Computed values

polar orthorhombic (Pca21) ZrO2 with Ge on 6.25% of the cation sites, (001) film at +2% biaxial strain, one quasi-random Zr30Ge2O64 cell / GGA-PBEsol (remark: not checked against measurements) / one third of the trace of the static dielectric tensor at fixed strain 30.7 / through-thickness static dielectric constant at fixed strain 33.1 / one third of the trace of the optical dielectric tensor 5.44 / εaa(0) at fixed strain, a being the long axis 22.4 / static relative permittivity εr along the b axis at constant strain 36.5 / static dielectric constant parallel to the polarization axis c at constant strain 33.1
the aqueous equilibrium [CoCl2(H2O)4]⁺ ⇌ [CoCl2(OH)(H2O)3] + H⁺ / ωB97M-V/SMD//B3LYP-D4 with 12 explicit outer waters plus a DLPNO-CCSD(T) correction found without them (remark: the same calculation in ωB97M-V/SMD missed its lab check; the method's mean absolute error on like measurements is 1.9 log units; a large T1 diagnostic; a species often fell apart among outer waters) / pKa value at 25 °C 5.1
gaseous Ca(OH)2⁻, doublet, anion of: dihydroxocalcium / ωB97X-D3(BJ) / net Hirshfeld charge on the Ca atom -0.02 e / net Hirshfeld charge per coordinated OH group -0.49 e / integrated spin density on the Ca atom (Hirshfeld partitioning) 0.97 / sum of the O and H Hirshfeld spin populations in each hydroxo ligand 0.01
Ir in Fm-3m, Ti-C pair (Ti on Ir's site and interstitial C), 108-site supercell / r²SCAN (remark: not checked against measurements; the interaction reaches far, so further shells and periodic images may matter; only an order of magnitude, with no vibrational entropy) / log₁₀ Keq for the pairing reaction X + Y ⇌ XY at 100 °C (dilute limit, concentrations normalized per host atom) 5.0 / log₁₀ Keq for the pairing reaction X + Y ⇌ XY at 400 °C (dilute limit, concentrations normalized per host atom) 3.2
electron ionization of gaseous IO with loss of a neutral iodine atom to leave O⁺ + 2e⁻ / B2GP-PLYP-D3(BJ)//ωB97X-D3(BJ) (remark: not checked against measurements) / thermodynamic threshold energy at 0 K 15.68 eV
gas-phase dissociative electron attachment e⁻ + InF3(SMe2) → InF2(SMe2) + F⁻ / B2GP-PLYP-D3(BJ)//ωB97X-D3(BJ) (remark: not checked against measurements) / thermodynamic threshold energy at 0 K 1.33 eV
Cu2O(100) surface bearing 5.6 bridging OH groups per nm², representing the native oxide of copper, reaction C6H11O* + H* → C6H12O at a full inhibitor layer of 3-hexyne (bound by hexyne + H* → C6H11*; 2.8 per nm²), 1.43 nm² cell / transition-state theory on r2SCAN+rVV10 (remark: this method missed its lab check on layers' densities and losses) / log10(r_net / s⁻¹) per site at 150 °C, competing reactions neglected -15.0 / log10(r_net / s⁻¹) per site at 250 °C, competing reactions neglected -8.5 / log10(r_net / s⁻¹) per site at 350 °C, competing reactions neglected -4.0 / log10(r_net / s⁻¹) per site at 450 °C, competing reactions neglected -0.8
product complex of the gas-phase ligand exchange GeCl4 + Al(N(CH3)2)3 → GeCl3N(CH3)2 + Al(N(CH3)2)2Cl, singlet / PW6B95-D3(BJ)//ωB97X-D3(BJ) (remark: not checked against measurements) / enthalpy relative to the separated reactants at 298 K -166.3 kJ mol⁻¹
CuAu-I ordered InGaAs2, C_As, an ordered alloy, in its lowest form at each charge / HSE06 (remark: not checked against measurements) / Ω_rel for q = -1 with EF at the valence-band maximum -30.1 Å3 / V_rel (q = -1, EF = CBM) -46.7 Å3 / strain derivative of the defect formation energy, dE_f/dε, for biaxial tension in the (001) plane, q = -1, EF at the VBM 158 meV/% / formation energy change per unit tensile strain under uniaxial stress along [100] (tetragonal axes), lowest value over orientations, q = -1, EF at the valence band maximum 66 meV/% / maximum strain derivative of the defect formation energy over orientations, uniaxial tension along [100] of the tetragonal cell, charge state -1, Fermi level at the VBM 89 meV/%
ring-opening step cyclo[CCCH(O)CHCHCH]* -> CHCHCHCCCHO* on the Mo(110) surface / harmonic transition-state theory on optB88-vdW//rev-vdW-DF2 (remark: the same calculation in rev-vdW-DF2 missed its lab check on barriers) / log10 of the forward rate constant in s⁻¹ at 200 °C 4.6 / log10 of the forward rate constant in s⁻¹ at 300 °C 6.2 / log10 of the forward rate constant in s⁻¹ at 400 °C 7.3 / log10 kb(300 °C) in s⁻¹, backward reaction -1.4
Sc-doped tetragonal (P42/nmc) ZrO2 with Sc on 6.25% of cation sites and compensating vacancies on 1.56% of O sites, clamped to the polar phase's (001) plane at -1% biaxial strain, in its own lowest orientation, one quasi-random Zr30Sc2O63 cell / GGA-PBEsol (remark: not checked against measurements) / theoretical band gap Eg (counting any defect levels) 3.96 eV
Ge(GeH3)3-GeH3 + HO2⁻ reaction (aqueous Ge-Ge oxidation, cluster model of Ge), 3 further explicit waters, etchant at 1 mol/L, multistep oxidation / ωB97M-V/SMD//B3LYP-D4 (remark: this method missed its lab check) / electronic energy of the entrance-channel complex relative to the separated-reactant asymptote -30.0 kJ mol⁻¹ / electronic energy of the intermediate relative to the separated reactants (with the bond broken and nothing in its place) 2.8 kJ/mol / electronic energy of the second transition state relative to the separated reactants (Ge-O forms and O-O breaks) 59.9 kJ/mol / electronic energy of the exit-channel complex relative to the separated-reactant asymptote -361.9 kJ mol⁻¹
amorphous In-Ga-O with In:Ga = 1:5, Ga atom (with a share of the trapped electrons; neighbours O at 1.84, 1.87 and 1.93 Å; nearest metal Ga at 2.43 Å; 4.58 Å from the defect) at an O vacancy holding one H (charge -1; as H on metal; the missing O was bonded to 3 Ga; nearest metals Ga at 1.9 Å, Ga at 2.0 Å, Ga at 2.6 Å, Ga at 3.2 Å and Ga at 3.4 Å) / LAK ΔSCF on r2SCAN geometries (remark: not checked against measurements; a learned potential made the glass; metals trap two of the electrons, and in HSE06 such forms are almost never as stable as charge +1; without the cell's charged background, about 0.2 eV higher per unit of positive charge) / Ga 2p XPS binding energy shift vs. the mean over Ga atoms in the defect-free film -0.34 eV
orthorhombic LaNi5P3 in Cmcm, r2SCAN structure, axes a < c < b / r2SCAN + spin-orbit coupling / ⟨vF⟩ 2.45 ×10⁵ m/s
reaction Ti(N(CH3)2)(NH)* → Ti(N(CH3)2)N* + H* on N/Ti-terminated TiN(100) / rev-vdW-DF2 (remark: this method missed its lab check; the barrier may be too low, as DFT didn't follow the whole path) / activation energy from the adsorbed reactant 1.00 eV
F_O defect in a-In-Ga-Zn-O with a cation ratio of In:Ga:Zn = 1:3:6, at an O site originally bonded to Ga at 1.85 Å, Zn at 1.96 Å, Zn at 2.05 Å, In at 2.63 Å / r²SCAN (remark: a learned potential made the glass; not checked against measurements; one site in one model) / (+1/-1) transition level below the conduction band -0.60 eV
the reaction TaBr5* → TaBr4* + Br* on Al-terminated Al3Ta(110) / harmonic transition-state theory on rev-vdW-DF2 (remark: this method missed its lab check on barriers; the program warned about an electronic state) / log10 of the forward rate constant in s⁻¹ at 200 °C 11.0 / log10 of the forward rate constant in s⁻¹ at 300 °C 11.2 / log10 of the forward rate constant in s⁻¹ at 400 °C 11.4 / lg(k_rev/s⁻¹) at 300 °C, site-normalised, unit coverages 0.4 / log10 of the fraction of gas-phase collisions with the surface that lead to reaction at 300 °C 0.0
gas-phase protolysis Rh(C2H4)2(acac) + CH3OH → Rh(C2H4)2(CH3O) + Hacac, Hacac: acetylacetone (enol), acac: acetylacetonate / collision-limit rate theory on ωB97M-V//ωB97X-D3(BJ) (remark: this method missed its lab check on rates; no saddle was found, and the real rate may be far lower) / decadic logarithm of an upper limit on the probability that a collision results in reaction at 100 °C in the high-pressure limit -17.1 / decadic logarithm of an upper limit on the probability that a collision results in reaction at 200 °C in the high-pressure limit -13.1 / decadic logarithm of an upper limit on the probability that a collision results in reaction at 300 °C in the high-pressure limit -10.5 / decadic logarithm of an upper limit on the probability that a collision results in reaction at 400 °C in the high-pressure limit -8.7
bare W(110), reaction [C5H4N]* + Mo(CO)6 → [C5H4N]Mo(CO)5* + CO at a full inhibitor layer of pyridine (bound by pyridine → C5H4N* + ½ H2; 4.7 per nm²), 1.48 nm² cell, gas at 10 Pa / transition-state theory on rev-vdW-DF2//r2SCAN+rVV10 (remark: not checked against measurements; a higher saddle may lie on the way; with estimated vibrations) / log10(r_net / s⁻¹) per site at 150 °C, competing reactions neglected -34.6 / log10(r_net / s⁻¹) per site at 250 °C, competing reactions neglected -28.5 / log10(r_net / s⁻¹) per site at 350 °C, competing reactions neglected -24.3
OH-terminated α-cristobalite SiO2(101) with 4.9 single Si-OH groups per nm², band of the O-H stretch of weakly hydrogen-bonded OH bonded to Si (the lower in wavenumber of 2 such; one mode per cell) at the reacting site after the step O-H* + HfCl4 → O-HfCl3* + HCl, 1.6 nm² cell / rev-vdW-DF2 (remark: the product may have lower forms) / average bond length for the stretching mode 0.981 Å
1.5×10²¹ cm⁻³ As-doped Si3Ge (P-4m2 host, Ge-site dopant fraction 12.5%), ordered alloy, periodic array of neutral dopants, at the undoped r2SCAN lattice, no spin-orbit coupling / TASK on r2SCAN geometries (remark: the same calculation in HSE06 missed its lab check; the sampled k-points may miss some valleys) / Fermi energy measured from the top of the valence band 1.301 eV / optical m* for n-type carriers 0.452 m_0 / unscreened Drude plasma energy 2.14 eV
alpha-quartz GeO2, P_O, with chemical potentials relative to the elements of 0 eV for P and 0 eV for O / r2SCAN with HSE06 band edges (remark: not checked against measurements) / formation energy at the VBM for charge state +2 -0.34 eV / formation energy at the VBM for charge state +1 1.57 eV / formation energy at the VBM for charge state 0 4.89 eV / formation energy at the VBM for charge state -1 9.11 eV / energy of defect formation with the Fermi level at the gap centre 4.31 eV
intermediate in the aqueous cleavage of the B-O bond of [B(OH)3-OSiH3]⁻ (a cluster model of borosilicate glass) by F⁻, 3 further explicit waters, etchant at 1 mol/L, dissociative path; at this point: with the bond broken and nothing in its place / ωB97M-V/SMD//B3LYP-D4 (remark: continuum solvation is poor at so high a charge) / charge of the central B in Knizia's intrinsic atomic orbital scheme 0.95 e / IAO-derived partial atomic charge on the O being displaced -1.04 e
amorphous Ga-Zn-O with Ga:Zn = 1:5, Zn atom (bonded to 4 O at 1.93 to 2.08 Å), defect-free, quenched sample 2 / r2SCAN with semicore states (remark: such values missed their lab check; a learned potential made the glass) / ⁶⁷Zn NQCC (C_Q) 19.1 MHz